First-principles data

V4SnC2Se (P-6m2)
functional: HISS
electronic DOS in a window of about ±0.2 eV centered on the Fermi energy: 0.349 states/eV per atom

(10-10)-oriented Sc2MnRh3 surface (P-3m1), 11.5 Å film
functional: DFT (r2SCAN)
electronic DOS in a window of about ±0.2 eV centered on the Fermi energy: 0.420 states/eV per atom
spin polarization P close to the Fermi level: -17.70 %
largest single-site spin moment (m_max): 4.140 Bohr magnetons

Ta2NbAsP2 (Amm2)
functional: hybrid DFT (HSE06)
electronic DOS in a window of about ±0.2 eV centered on the Fermi energy: 0.127 states/eV per atom

(001)-oriented NiCu3 surface (Pmmn), 4.3 Å film
functional: DFT (LDA)
electronic DOS in a window of about ±0.2 eV centered on the Fermi energy: 0.583 states/eV per atom

Cd4S3Se (C2/m), (010) surface, 9.6 Å film
functional: DFT (LDA)
electronic DOS in a window of about ±0.2 eV centered on the Fermi energy: 0.252 states/eV per atom

(001)-oriented FeAuSb4 surface (P21/c), 12.9 Å film
functional: MS0
electronic DOS in a window of about ±0.2 eV centered on the Fermi energy: 0.386 states/eV per atom

(110)-oriented Zr3Fe2Cu surface (P4/mmm), 8.8 Å film
functional: DFT (r2SCAN)
electronic DOS in a window of about ±0.2 eV centered on the Fermi energy: 0.763 states/eV per atom

(110)-oriented RhCoAl2 surface (Fm-3m), 16.4 Å film
functional: DFT (r2SCAN)
electronic DOS in a window of about ±0.2 eV centered on the Fermi energy: 0.361 states/eV per atom

IrSbAs, (001) slab, about 9 Å thick (on the ordered crystal's own axes), with P for the outermost As
functional: mBEEF
electronic DOS in a window of about ±0.2 eV centered on the Fermi energy: 0.415 states/eV per atom

(110)-oriented Ru2IrSi3 surface (P4/mmm), 10.4 Å film
functional: HSEsol
electronic DOS in a window of about ±0.2 eV centered on the Fermi energy: 0.217 states/eV per atom

(100)-oriented Ti2Co2Cu surface (P4/mbm), 13.3 Å film
functional: DFT (r2SCAN)
electronic DOS in a window of about ±0.2 eV centered on the Fermi energy: 0.799 states/eV per atom

PtNi2Ga (I-4m2)
functional: DFT (PBEsol)
electronic DOS in a window of about ±0.2 eV centered on the Fermi energy: 1.274 states/eV per atom
mean magnitude of the group velocity on the Fermi surface: 2.138 10⁵ m/s
shear modulus (VRH average): 67.77 GPa
Young's modulus (Voigt–Reuss–Hill average): 184.4 GPa
C11: 276.7 GPa
C12: 182.4 GPa

(110)-oriented Pd4AgO8 surface (C2/m), 10.4 Å film
functional: DFT (r2SCAN)
electronic DOS in a window of about ±0.2 eV centered on the Fermi energy: 0.559 states/eV per atom

(110)-oriented Pt3Ni surface (Pmmm), 8.8 Å film
functional: EV93
electronic DOS in a window of about ±0.2 eV centered on the Fermi energy: 1.507 states/eV per atom
spin polarization P close to the Fermi level: -41.59 %
largest single-site spin moment (m_max): 0.950 Bohr magnetons

(001)-oriented Sc2Pd3Au4 surface (C2/m), 8.0 Å film
functional: BLYP
electronic DOS in a window of about ±0.2 eV centered on the Fermi energy: 0.416 states/eV per atom

(110)-oriented Nb2WCrC2 surface (P4mm), 11.1 Å film
functional: DFT (PBEsol)
electronic DOS in a window of about ±0.2 eV centered on the Fermi energy: 0.653 states/eV per atom